Simulation summary

Calculations on NbCu6Al5 in Cmmm with PET-MAD-S 1.6 (machine-learned potential) (remark: doubtful: it relaxed to a cell whose proportions differ from the given one's by over 8%) yield a softest optical mode frequency at q = 0 (negative if unstable) of 74.81 cm^-1. Calculations on Hf2TeOH2Br2 in Pm with SevenNet-l3i5+D3(BJ) (machine-learned potential) yield a softest optical mode frequency at q = 0 (negative if unstable) of 71.52 cm^-1. With HSE06, we obtain for CuCo<sub>2</sub>Ti<sub>3</sub> in No. 123 a softest optical mode frequency at q = 0 (negative if unstable) of 72.69 cm^-1. Calculations on C<sub>14</sub>N<sub>2</sub>H<sub>6</sub>SeS in No. 1 (under 6 GPa pressure) with rVV10 (remark: doubtful: the cell isn't fully relaxed) yield a softest optical mode frequency at q = 0 (negative if unstable) of 64.30 cm^-1.